DFT results

Compound, System, Theory, Remark, "log10 k∞ (s⁻¹), upper bound, 200 °C", "log10 k∞ (s⁻¹), upper bound, 300 °C", "log10 k∞ (s⁻¹), upper bound, 400 °C"
gas-phase reaction [Ga(NH2)3]2 → 2 Ga(NH2)3, -, a collision-limit estimate on CCSD(T)//PBE0-D3(BJ), not checked against measurements, 0.4, 3.6, 5.9
gas-phase reaction Hf(NCO)(NMe2)3 → Hf(NMe2)3 + NCO, -, a collision-limit estimate on ωB97M-V//PBE0-D3(BJ), not checked against measurements, -42.2, -31.5, -24.0
the gas-phase reaction AlBr3(py) → AlBr3 + pyridine, py: pyridine, a collision-limit estimate on CCSD(T)//PBE0-D3(BJ), not checked against measurements, -0.2, 3.0, 5.3
the gas-phase reaction WCl5(NHtBu) → WCl5 + NHtBu, -, a collision-limit estimate on r²SCAN-D4//PBE0-D3(BJ), not checked against measurements; spin-orbit coupling is treated only roughly, -3.7, 0.4, 3.2